## EuAl2GeSn (Pnma)
PBE+U results
ΔEf: -0.27 eV atom⁻¹

## HgCrSbO4 (Pnma)
PBE+U results
ΔEf: -1.37 eV atom⁻¹

## Li6In5Ga (P3m1)
PBE results
ΔEf: -0.28 eV atom⁻¹

## MoPt2Ni3Si6 (P4mm)
optB88-vdW results
ΔEf: -0.33 eV atom⁻¹

## LaYTi2O6 (P4/mmm)
SevenNet-0 (machine-learned potential) results
ΔEf: -3.11 eV atom⁻¹

## Al2B2N3P (P3m1)
PET-OMat-S (machine-learned potential) results
remark: doubtful: it includes the strain energy of another functional's geometry
ΔEf: -0.34 eV atom⁻¹

## Li4FeCo3O8 (R-3m)
LDA results
remark: doubtful: it includes the strain energy of another functional's geometry
ΔEf: -1.87 eV atom⁻¹

## AgPdV2F11 (P-1)
PBE+U results
ΔEf: -2.42 eV atom⁻¹